Simulation summary

At the r2SCAN+rVV10 level, the reaction [CHO2]* + MoCl5 → Cl* + [CHO2]MoCl4 at a full inhibitor layer of HCOOH (bound by HCOOH + OH* → CHO2* + H2O; 4.1 per nm²), less one molecule per cell, on a-SiO2 with an OH site density of 4.1 sites/nm² (1.45 nm² supercell) (remark: not checked against measurements; a higher saddle may lie on the way; an unconfirmed saddle; one patch of a glass that a learned potential made; the slab has a lower form) shows a transition-state energy (relative to the separated reactants) of 0.19 eV and an activation barrier (from the adsorbed state) of 1.17 eV.